Within MACE-MPA-0 (machine-learned potential), TiCoAgAl (P4mm) (-2.4% biaxial strain in the (001) plane) is found to have an energy relative to the unstrained cell of 8.232 meV/atom and a mean in-plane stress, positive in tension of -3.832 GPa.